Computed values

Cr2PdC (space group R3m) | r²SCAN | ε2^inter(0.5 eV) 36 | ε2^inter(0.75 eV) 56 | ε2^inter(1 eV) 44 | ε2^inter(1.25 eV) 36 | ε2^inter(1.5 eV) 34 | ε2^inter(2 eV) 20